Simulation summary

When interstitial oxygen (O(i)) in 4H-CSi (P63mc) (4H host, orientation-averaged, 1×10²⁰ defects per cm³ in charge state -2, scattering by free electrons and holes omitted) is calculated with r²SCAN + T-matrix and Boltzmann transport (remark: this method missed its lab check on dopants that give free carriers; the defect's scattering is probably a little low), the reduction in lattice thermal conductivity at 300 K is 38 % and the increase in inverse thermal conductivity at 300 K is 1.4 m K/kW. We ran r2SCAN on a suspended (010)-oriented film, 0.31 nm in thickness, of rhodium silicide RhSi (Pnma) (thickness of 2 atomic planes) (remark: not checked against measurements) and found that its formation energy per atom relative to the parent bulk crystal at 0 K is 0.884 eV/atom and its excess energy per unit nominal surface area at 0 K is 1.60 J m⁻². When the reaction [C6H14Si]H* + RuO4 → [C6H14Si]ORuO2(OH)* at a full inhibitor layer of butyl(dimethylamino)dimethylsilane (bound by SiMe2(nBu)(NMe2) + H* → SiC6H15* + C2H7N; 2.1 per nm²), less one molecule per cell, on amorphous SiO2 with 4.1 OH per nm² (1.45 nm² cell) is calculated with r²SCAN+rVV10 (remark: one patch of a glass that a learned potential made; the slab has a lower form), the qB(reacting C, TS) from Bader charge analysis is -0.77 e and the qB(reacting H, TS) from Bader charge analysis is 0.38 e. When perovskite CaTiO3 ((111) film clamped to the lattice of SrRuO3, space group Pc) is calculated with DD-PBE0 on r²SCAN+rVV10 geometries (remark: not checked against measurements), the calculated band-gap energy is 4.10 eV. When the reaction Al* + TMEDA(g) → Al(TMEDA)* (TMEDA = tetramethylethylenediamine) at a top Al atom (originally bonded to 5 F) on α-AlF3(01-12) at its fivefold site (1.92 nm² cell) is calculated with rev-vdW-DF2//r²SCAN+rVV10 (remark: not checked against measurements), the reaction energy of ligand uptake is -2.36 eV. When wurtzite AlN with Sr on 8.33% of the cation sites and Hf on 8.33% of the cation sites (stress-free, one quasi-random Al40Sr4Hf4N48 cell) is calculated with HSE06, the low-frequency dielectric constant for E ⊥ c, clamped cell is 9.00 and the static dielectric constant along c at fixed strain is 11.44. When TiI4* on γ-TiAl(110) with Al termination is calculated with optB88-vdW//rev-vdW-DF2 (remark: the same calculation in rev-vdW-DF2 missed its lab check on binding energies; an adsorbed state has a lower form, perhaps behind a barrier), the harmonic ΔG_ads at 200 °C, 10 Pa is 0.20 eV, the harmonic ΔG_ads at 300 °C, 10 Pa is 0.46 eV and the harmonic ΔG_ads at 400 °C, 10 Pa is 0.71 eV. We ran r²SCAN-D4//ωB97X-D3(BJ) on the product complex of the gas-phase abstraction RuOF4 + H → RuOF3 + HF (doublet) (remark: not checked against measurements) and found that its ΔH(298 K) relative to separated reactants is -273.9 kJ/mol. We ran HSE06 + Boltzmann transport with a constant mean free path on BaCu4As2 (R-3m) (r2SCAN structure) (remark: the same calculation in r2SCAN missed its lab check) and found that its ordinary Hall effect (OHE) coefficient in a weak a-axis magnetic field at 295 K (negative for electrons) is -19.8 ×10⁻¹⁰ m³/C, its ordinary Hall resistivity per unit field ρH/B at 295 K for weak B along c (negative for electron-like conduction) is 10.7 ×10⁻¹⁰ m³/C and its ordinary Hall coefficient R0 in the weak-field limit at 295 K, averaged over directions (negative for electron-like carriers) is -9.64 ×10⁻¹⁰ m³/C. We ran r2SCAN on wurtzite AlN with Mg on 12.5% of the cation sites and Zr on 12.5% of the cation sites, with the dopants confined to every second basal plane (stress-free, Al36Mg6Zr6N48 cell) and found that its vL along c at constant D is 9.41 km/s. When the formation of Ta(CH3OH)(CH3O)2(NH)* from Ta(CH3O)3(NH2)* on the N-terminated (10-11) facet of ε-phase TaN is calculated with rev-vdW-DF2 (remark: this method puts whole depositions too far uphill), the energy change of the surface reaction, each species adsorbed on its own is 0.72 eV. We ran ωB97M-V//ωB97X-D3(BJ) on the gas-phase dissociative electron attachment e⁻ + SeH(NMe2) → SeH⁻ + NMe2 (remark: not checked against measurements) and found that its reaction threshold energy from thermochemistry at 0 K is -0.10 eV. We ran CCSD(T)//ωB97X-D3(BJ) on electron-impact ion-pair formation from gas-phase TeHCl giving TeCl⁺ and H⁻ (remark: not checked against measurements) and found that its reaction threshold energy from thermochemistry at 0 K is 10.70 eV. When polar orthorhombic (Pca21) HfO2 with Si on 6.25% of the cation sites and uncompensated vacancies on 1.56% of the O sites (stress-free, one quasi-random Hf30Si2O63 cell, single domain, axis 1 the long one and 3 along the polarization as counted from fluorite) is calculated with r2SCAN (remark: not checked against measurements), the piezoelectric charge constant d33 is -3.2 pm/V, the piezoelectric charge constant d31 is -6.5 pm/V, the piezoelectric charge constant d32 is -0.1 pm/V, the piezoelectric charge constant d15 is -10.0 pm/V, the piezoelectric charge constant d24 is 8.4 pm/V and the clamped-film piezoelectric coefficient d33,f along c is -4.63 pm/V. We ran ωB97X-D3(BJ) on gaseous Zr(NEt2)4⁻ (doublet, anion of: tetrakis(diethylamido)zirconium) (remark: more diffuse functions might bind the anion more; the ion is at best metastable) and found that its shortest distance from the central zirconium atom to a ligand nitrogen atom is 2.141 Å, its longest Zr–N distance from the central atom to a ligand is 2.149 Å, its N-Zr-N bond angle (min.) is 101 deg and its maximum N-Zr-N angle is 118 deg. When Co–CH2CHCH2 bond cleavage in adsorbed Co(CH2CHCH2), giving Co* + CH2CHCH2*, on Co(0001) is calculated with r²SCAN+rVV10//rev-vdW-DF2 (remark: this method puts whole depositions too far uphill), the energy change of the surface reaction, each species adsorbed on its own is -0.40 eV. When the impurity-diffusion jump of one silver atom into a neighboring rhodium vacancy in Rh (Fm-3m) (jump distance 2.69 Å, fractional displacement (0, 0.5, 0.5)) is calculated with PBEsol (remark: not checked against measurements), the migration barrier is 1.06 eV. We ran ωB97X-D3(BJ) on the gas-phase reaction between WCl6 and atomic H yielding WCl5 and HCl by abstraction and found that its Δ‡S at 298 K and 1 bar (doublet PES, referenced to separated reactants) is -70.8 J/(mol K) and its zero-point energy of the doublet transition state relative to the separated reactants is 2.5 kJ/mol. When polar orthorhombic (Pca21) HfO2 with In on 3.12% of the cation sites and Ta on 3.12% of the cation sites (zero stress, one Hf30InTaO64 SQS supercell, best unconstrained minimum-energy path found for switching 32 f.u.) is calculated with PBEsol (remark: not checked against measurements), the energy barrier for polarization reversal is 58.4 meV per formula unit. When an O atom (bonded to 1 In, 1 Ga and 1 Zn at 1.80 to 2.09 Å) (the higher in coupling of 2 such) in amorphous 2:2:1 indium-gallium-zinc oxide (undefected host, quenched structure no. 4) is calculated with r²SCAN with semicore states (remark: such values missed their lab check; a learned potential made the glass), the ¹⁷O quadrupolar coupling constant C_Q is 4.84 MHz. When an isolated pair of neutral In and La atoms (lowest electronic state found, head-on collision, by centre-of-mass energy) is calculated with scalar-relativistic Hartree-Fock (remark: not checked against measurements), the r_min(E = 1000 eV) is 0.740 Å and the r_min(E = 3000 eV) is 0.533 Å. When Mg on Zn's site in ZnInGaO4 (R3m) (ordered model, neutral, 1e20 defects/cm³) is calculated with r²SCAN + T-matrix and Boltzmann transport (remark: this method missed its lab check; the real, disordered material conducts heat much less well), the average phonon-defect scattering rate at 0.5 THz is 0.0026 ns⁻¹, the average phonon-defect scattering rate at 1 THz is 0.044 ns⁻¹, the average phonon-defect scattering rate at 1.5 THz is 0.25 ns⁻¹, the average phonon-defect scattering rate at 2 THz is 0.86 ns⁻¹, the average phonon-defect scattering rate at 3 THz is 12 ns⁻¹ and the average phonon-defect scattering rate at 4 THz is 23 ns⁻¹. We ran HSE06-D3//r²SCAN+rVV10 on atomic Cl adsorbed on amorphous Al2O3 with 7.2 F per nm² (adsorbate density 0.90 nm^-2) (remark: not checked against measurements; one small patch, and a learned potential made the glass; the surface is metastable, as it has a lower form; a bond of the surface opens) and found that its adsorption energy, defined as E(adsorbate/surface) − E(surface) − E(free adsorbate) is -0.75 eV and its adsorption energy E_ads, with ½ E(Cl2) as the adsorbate reference is 0.56 eV. We ran r²SCAN on r²SCAN+rVV10 geometries on a C atom (bonded to 3 H and N; the lower in binding energy of 2 such) of gaseous N,N'-dimethylacetamidine (HMe-amd) (isolated molecule) and found that its net Bader charge of the carbon atom in the ground state is 0.37 e and its final-state partial charge on C from Bader analysis, including the charge of the core hole is -0.76 e. When an O atom (bonded to 2 Al at 1.72 to 1.83 Å and 1 Zn at 1.92 Å; 0.6 Å into the amorphous Al2O3 from the interface) in a stack of amorphous In3GaZn2O8 capped with amorphous Al2O3 is calculated with r²SCAN ΔSCF on HSE06 geometries (remark: atoms' shifts narrowly missed their lab check; one small model of the interface; includes this model's interface dipole), the O 1s core-level shift with respect to the mean binding energy in the a-In3GaZn2O8 interior is 0.47 eV. When an ordered monolayer of the thiol C8H18S (R-SH → RS* + H*, R = octyl, H* on a surface anion) on bare rutile SnO2(110) (4.66 molecules per nm², 2 per cell) is calculated with r²SCAN+rVV10 on rev-vdW-DF2 geometries (remark: not checked against measurements; sensitive to the slab's thickness; the slab's gap closes, so charge may pass between its sides), the grafting energy per molecule from the vapour onto the ungrafted surface (favourable when negative) is -1.99 eV. When Al(CH3)ClF/RuAl(100) (Al-terminated) is calculated with r²SCAN+rVV10//rev-vdW-DF2 (remark: the same calculation in rev-vdW-DF2 missed its lab check), the energy of adsorption (negative = exothermic) is -2.54 eV and the formation energy (reference states: Al(s), CH4(g), HCl(g), HF(g), H2(g)) is -4.33 eV. We ran r²SCAN+rVV10 on the reaction HfCl4 → HfCl3* + Cl* on bare Pt(111) (1.07 nm² cell) (remark: this method missed its lab check on barriers; its electronic state is in doubt) and found that its surface reaction barrier starting from the adsorbed state is 0.32 eV and its apparent barrier (transition state vs. separated reactants) is -1.68 eV. When the gas-phase DI channel e⁻ + NbF2 → 2e⁻ + NbF⁺ + F is calculated with PBE0-D3(BJ)//ωB97X-D3(BJ) (remark: not checked against measurements), the reaction threshold energy from thermochemistry at 0 K is 13.83 eV. When the removal of one surface atom as TiCl(g) on rearranged form of bare C54-TiSi2(001), after adsorbing 3.8 Cl per nm² (1.57 nm² surface cell) is calculated with r²SCAN+rVV10 (remark: not checked against measurements; a rebuilt layer, which a real surface needn't reach; an upper bound), the removal energy of the most easily removed site found, with surface species providing any ligands is 5.79 eV. We ran r²SCAN-D4//ωB97X-D3(BJ) on the gas-phase dissociation In(NHMe) → In + NHMe (remark: not checked against measurements) and found that its bond cleavage energy at 0 K is 2.56 eV. When an O atom (bonded to 2 In and 2 Zn; 3.87 Å from the defect) at interstitial H (charge +1; as a hydroxyl; nearest metals Zn at 2.6 Å, In at 2.7 Å, In at 2.7 Å, In at 2.9 Å and Zn at 2.9 Å) in amorphous 5:1:6 indium-gallium-zinc oxide is calculated with HSE06 on r²SCAN geometries (remark: such values missed their lab check; a learned potential made the glass), the ¹⁷O quadrupolar coupling constant C_Q is 2.88 MHz.